DFT results

amorphous In-Ga-Zn-O (In:Ga:Zn = 3:1:1), O atom (bonded to 2 In and 2 Ga; 3.80 Å from the defect) at interstitial H (charge -1; as H on metal; nearest metals Zn at 1.7 Å, In at 1.8 Å, Zn at 2.8 Å, Ga at 3.1 Å and In at 3.2 Å)
functional: HSE06 on r2SCAN geometries
remark: such values missed their lab check; a learned potential made the glass; usually not the lowest form at this charge
¹⁷O QCC (C_Q): 4.67 MHz

amorphous In-Ga-Zn oxide (In:Ga:Zn = 10:1:1), O atom (bonded to 3 In and 1 Zn; 3.22 Å from the defect) at interstitial H (charge -1; as a hydroxyl; nearest metals Zn at 2.5 Å, In at 2.6 Å, In at 2.8 Å, In at 2.9 Å and In at 3.3 Å)
functional: HSE06 on r2SCAN geometries
remark: such values missed their lab check; a learned potential made the glass; it may ionize in a larger cell; metals trap two of the electrons, and in HSE06 such forms are almost never as stable as charge +1; the sign means little, as η is near 1
¹⁷O QCC (C_Q): -2.69 MHz

indium zinc oxide (amorphous, 5 In per 1 Zn), O atom (bonded to 2 In and 2 Zn; 2.68 Å from the defect) at an O vacancy holding two H (charge +2; as one H on metal and a hydroxyl; the missing O was bonded to 3 In; nearest metals In at 2.0 Å, In at 2.1 Å, In at 2.3 Å, Zn at 3.4 Å and In at 3.6 Å)
functional: HSE06 on r2SCAN geometries
remark: such values missed their lab check; a learned potential made the glass; the sign means little, as η is near 1
¹⁷O QCC (C_Q): 0.98 MHz

amorphous In-Zn oxide (In:Zn = 1:1), O atom (bonded to 2 In and 2 Zn; 3.51 Å from the defect) at an O vacancy (charge 0; the missing O was bonded to 4 In; nearest metals In at 1.4 Å, In at 2.0 Å, In at 2.4 Å, In at 2.5 Å and Zn at 3.3 Å)
functional: LAK on r2SCAN geometries
remark: such values missed their lab check; a learned potential made the glass
¹⁷O QCC (C_Q): 1.84 MHz

low-density amorphous InGaZnO4 (5.53 g/cm³), O atom (bonded to 2 Ga and 2 Zn; 3.04 Å from the defect) at interstitial H (charge +1; as a hydroxyl; nearest metals Zn at 2.4 Å, Ga at 2.7 Å, Zn at 2.8 Å, Ga at 2.8 Å and Zn at 2.9 Å)
functional: r²SCAN
remark: such values missed their lab check; a learned potential made the glass
¹⁷O QCC (C_Q): -4.12 MHz
asymmetry ηQ of the quadrupole coupling tensor: 0.71

amorphous In-Ga-Zn-O (In:Ga:Zn = 3:2:1), O atom (bonded to 1 In and 2 Ga; 3.94 Å from the defect) at interstitial H (charge -1; as H on metal; nearest metals Ga at 1.5 Å, In at 2.3 Å, Ga at 3.4 Å, Ga at 3.7 Å and Zn at 3.8 Å)
functional: HSE06 on r2SCAN geometries
remark: such values missed their lab check; a learned potential made the glass; usually not the lowest form at this charge; includes a lasting rearrangement of the glass
¹⁷O QCC (C_Q): 4.92 MHz

amorphous In-Ga-Zn-O (In:Ga:Zn = 1:4:1), O atom (bonded to 3 Ga and 1 Zn; 3.91 Å from the defect) at an O vacancy (charge +2; the missing O was bonded to 1 In and 3 Ga; nearest metals Ga at 2.1 Å, Ga at 2.2 Å, Ga at 2.3 Å, In at 2.5 Å and Ga at 3.1 Å)
functional: HSE06 on r2SCAN geometries
remark: such values missed their lab check; a learned potential made the glass; includes a lasting rearrangement of the glass
¹⁷O QCC (C_Q): 2.17 MHz

amorphous In-Ga-Zn oxide (In:Ga:Zn = 1:3:6), O atom (bonded to 1 In, 1 Ga and 2 Zn at 1.94 to 2.27 Å), defect-free, quenched sample 5
functional: HSE06 on r2SCAN geometries
remark: such values missed their lab check; a learned potential made the glass
¹⁷O QCC (C_Q): -2.70 MHz

indium gallium oxide (amorphous, 2 In per 1 Ga), O atom (neighbours Ga at 1.92 Å (which has 4 O), In at 2.23 Å (6 O), In at 2.27 Å (5 O), In at 2.40 Å (6 O); 2.77 Å from the defect) at an O vacancy holding one H (charge +1; as H on metal; the missing O was bonded to 1 In and 2 Ga; nearest metals Ga at 1.9 Å, Ga at 2.5 Å, In at 2.6 Å, In at 2.9 Å and Ga at 3.6 Å)
functional: LAK on r2SCAN geometries
remark: such values missed their lab check; a learned potential made the glass; the sign means little, as η is near 1
¹⁷O QCC (C_Q): -2.91 MHz
asymmetry ηQ of the quadrupole coupling tensor: 0.87

gallium zinc oxide (amorphous, 1 Ga per 1 Zn), O atom (bonded to 1 Ga and 3 Zn; 3.50 Å from the defect) at interstitial H (charge +1; as a hydroxyl; nearest metals Ga at 2.4 Å, Zn at 2.6 Å, Ga at 2.7 Å, Zn at 2.9 Å and Ga at 3.1 Å)
functional: LAK on r2SCAN geometries
remark: such values missed their lab check; a learned potential made the glass; the sign means little, as η is near 1
¹⁷O QCC (C_Q): 2.66 MHz

amorphous Ga2O3, O atom (bonded to 2 Ga; to 3 Ga without the defect; 3.68 Å from the defect) at an O vacancy (charge 0; the missing O was bonded to 3 Ga; nearest metals Ga at 1.4 Å, Ga at 1.5 Å, Ga at 2.3 Å, Ga at 3.3 Å and Ga at 3.3 Å)
functional: r²SCAN
remark: such values missed their lab check; a learned potential made the glass
¹⁷O QCC (C_Q): -4.93 MHz
asymmetry ηQ of the quadrupole coupling tensor: 0.83

amorphous In-Ga-Zn-O (In:Ga:Zn = 1:1:2), O atom (bonded to 1 Ga and 2 Zn; 3.20 Å from the defect) at an O vacancy holding one H (charge +1; as H on metal; the missing O was bonded to 1 Ga and 2 Zn; nearest metals Ga at 1.9 Å, Zn at 1.9 Å, Zn at 2.5 Å, Ga at 3.3 Å and Zn at 3.4 Å)
functional: LAK on r2SCAN geometries
remark: such values missed their lab check; a learned potential made the glass
¹⁷O QCC (C_Q): 4.27 MHz

amorphous Ga-Zn oxide (Ga:Zn = 5:1), O atom (bonded to 3 Ga; 2.95 Å from the defect) at interstitial H (charge -1; as H on metal; nearest metals Ga at 1.5 Å, Zn at 2.2 Å, Ga at 2.7 Å, Ga at 3.0 Å and Ga at 3.3 Å)
functional: r²SCAN
remark: such values missed their lab check; a learned potential made the glass; usually not the lowest form at this charge; includes a lasting rearrangement of the glass
¹⁷O QCC (C_Q): 4.62 MHz
asymmetry ηQ of the quadrupole coupling tensor: 0.44

amorphous In-Ga-Zn-O (In:Ga:Zn = 1:3:2), O atom (bonded to 3 Ga and 1 Zn at 1.94 to 2.09 Å), pristine, quenched model 6
functional: r²SCAN
remark: such values missed their lab check; a learned potential made the glass; the sign means little, as η is near 1
¹⁷O QCC (C_Q): -2.53 MHz
asymmetry ηQ of the quadrupole coupling tensor: 0.90

indium gallium oxide (amorphous, 1 In per 2 Ga), O atom (bonded to 3 Ga at 1.86 to 1.95 Å), pristine, quenched model 4
functional: HSE06 on r2SCAN geometries
remark: such values missed their lab check; a learned potential made the glass
¹⁷O QCC (C_Q): 3.99 MHz

indium gallium oxide (amorphous, 1 In per 1 Ga), O atom (bonded to 1 In and 2 Ga; 2.66 Å from the defect) at two interstitial H from a split H2 (charge 0; as one H on metal and a hydroxyl; the metals nearest to either H are In at 1.8 Å, Ga at 2.3 Å, In at 2.7 Å, In at 2.7 Å and In at 2.8 Å)
functional: LAK on r2SCAN geometries
remark: such values missed their lab check; a learned potential made the glass
¹⁷O QCC (C_Q): 5.48 MHz